Crystal  Space group  Theory  Remark  Result
intermetallic TaPtCoAl  P4mm  PBEsol  -  volume 14 Å³ per atom
Sb2OSSe  C2/m  BEEF-vdW  -  formation energy -0.7 eV per atom
intermetallic Sr₂ZnAl₇  P4̄m2  PBEsol  -  density of states within about 0.2 eV of the Fermi level 0.225 states/eV per atom; shear modulus (Hill average) 36.68 GPa; Young's modulus (Hill average) 90.81 GPa; elastic constant C11 95.63 GPa; elastic constant C12 34.30 GPa; elastic constant C13 33.63 GPa
famatinite-type GaIn₃As₄  I4̄2m  r²SCAN  without LO-TO splitting  highest zone-center phonon frequency 243 cm⁻¹